Calculated properties

When ScAsSe3 (P21/m) is calculated with r2SCAN, the mean distance from the As site to its 6 nearest neighbours is 2.741 Å.